Calculated properties

| crystal | case | functional | remark | result |
|---|---|---|---|---|
| amorphous oxide with a metal composition of In:Ga:Zn = 2:3:1 | Ga atom (bonded to 4 O; 3.26 Å from the defect) at an O vacancy (charge +2; the missing O was bonded to 1 In and 2 Ga; nearest metals In at 1.9 Å, Ga at 2.5 Å, Ga at 2.6 Å, Ga at 3.0 Å and Ga at 3.3 Å) | DFT-r2SCAN | such values missed their lab check; a learned potential made the glass | ⁷¹Ga QCC (C_Q) 13.6 MHz; η (EFG) 0.81 |
| amorphous In-Ga-Zn oxide (In:Ga:Zn = 2:1:2) | Ga atom (bonded to 4 O; 2.40 Å from the defect) at interstitial H (charge +1; as a hydroxyl; nearest metals Ga at 2.4 Å, Zn at 2.4 Å, Ga at 2.9 Å, Zn at 3.0 Å and In at 3.3 Å) | DFT-r2SCAN | such values missed their lab check; a learned potential made the glass | ⁷¹Ga QCC (C_Q) -11.3 MHz; η (EFG) 0.20 |
| amorphous In-Ga mixed oxide with a molar In-to-Ga ratio of 1:5 | Ga atom (bonded to 5 O at 1.84 to 2.05 Å), defect-free, quenched sample 8 | LAK on r2SCAN geometries | such values missed their lab check; a learned potential made the glass | ⁷¹Ga QCC (C_Q) -11.9 MHz |
| amorphous Ga-Zn mixed oxide with a molar Ga-to-Zn ratio of 2:1 | Ga atom (bonded to 4 O; 3.80 Å from the defect) at an O vacancy holding two H (charge 0; as two H on metals; the missing O was bonded to 2 Ga and 2 Zn; nearest metals Ga at 2.2 Å, Ga at 2.4 Å, Zn at 2.5 Å, Zn at 2.6 Å and Ga at 3.6 Å) | LAK on r2SCAN geometries | such values missed their lab check; a learned potential made the glass; the sign means little, as η is near 1 | ⁷¹Ga QCC (C_Q) -13.1 MHz |